Simulation summary

| crystal | symmetry | theory | spin-spiral period from the generalized Bloch theorem [Å] |
|---|---|---|---|
| Fe$_{2}$MoO$_{6}$ | R3m | LDA+U, by the generalised Bloch theorem | 10 |